First-principles data

Q: What does DFT (r2SCAN) give for an O atom (bonded to 4 In; 3.56 Å from the defect) at an O vacancy holding one H (charge -1; as H on metal; the missing O was bonded to 3 In and 1 Zn; nearest metals Zn at 1.6 Å, In at 2.1 Å, In at 2.2 Å, In at 3.6 Å and In at 3.7 Å) in amorphous In-Ga-Zn oxide (In:Ga:Zn = 4:1:1) (remark: not checked against measurements; a learned potential made the glass; it may ionize in a larger cell; metals trap two of the electrons, and in HSE06 such forms are almost never as stable as charge +1; includes a lasting rearrangement of the glass; without the cell's charged background, about 0.2 eV higher per unit of positive charge; with the core hole its sign may differ)?
A: The initial-state ΔBE(O 1s) vs. the O mean in the defect-free film is -0.39 eV and the initial-state O 1s core-level binding energy shift relative to the same atom in the defect-free structure is -0.46 eV.

Q: What does r2SCAN-D4//ωB97X-D3(BJ) give for the gas-phase dissociative electron attachment e⁻ + Si(O)Me → SiO⁻ + CH3 (remark: not checked against measurements)?
A: The thermochemical threshold at 0 K is 0.80 eV.

Q: What does DFT (r2SCAN) give for an O atom (bonded to 3 In; 2.51 Å from the defect) at an O vacancy (charge +2; the missing O was bonded to 4 In; nearest metals In at 2.3 Å, In at 2.3 Å, In at 2.6 Å, In at 2.6 Å and In at 3.3 Å) in In-Ga-Zn oxide (amorphous, 4:2:3 metal atomic ratio) (remark: such values missed their lab check; a learned potential made the glass)?
A: The C_Q(¹⁷O) is 6.28 MHz and the asymmetry ηQ of the quadrupole coupling tensor is 0.20.

Task: estimate the scalar-relativistic r2SCAN result for an isolated pair of neutral Y and Te atoms (lowest electronic state found, spin-unrestricted).
Answer: net number of unpaired spins at a separation of 0.8 Å 1, net number of unpaired spins at a separation of 0.9 Å 1, net number of unpaired spins at a separation of 1 Å 1, net number of unpaired spins at a separation of 1.1 Å 1, net number of unpaired spins at a separation of 1.2 Å 3 and net number of unpaired spins at a separation of 1.3 Å 3